DFT results

| Compound | Case | Theory | Remark | Eb (>0 bound, free-atom H and Cl reference), q = 0 conserved [eV] | Binding energy (positive if bound) relative to a free H atom and a free Cl atom (Fermi level at the VBM of 4H-SiC) [eV] | Binding energy (positive if bound) relative to a free H atom and a free Cl atom (Fermi level at mid-gap of 4H-SiC) [eV] | Binding energy (positive if bound) relative to a free H atom and a free Cl atom (Fermi level at the CBM of 4H-SiC) [eV] |
|---|---|---|---|---|---|---|---|
| O vacancy with added H and Cl near the interface of nitrided SiO2 on the polar faces of 4H-SiC | 0.9 Å into nitrided a-SiO2 from interface 1 (Si-face 4H-SiC(0001)/SiO2) | r²SCAN | one site in one model; not checked against measurements | 6.31 | 6.31 | 6.31 | 6.31 |